formula  space group  method  result
La4NiSe3  P2/c, no. 13  r2SCAN+rVV10  mean Bader basin volume (La) 23.7 Å³; mean Bader basin volume (Ni) 28.9 Å³; mean Bader basin volume (Se) 32.9 Å³
Bi2Ca2Pd3  C2/m, no. 12  r2SCAN meta-GGA  mean Bader basin volume (Ca) 14.5 Å³; mean Bader basin volume (Pd) 23.5 Å³; mean Bader basin volume (Bi) 30.9 Å³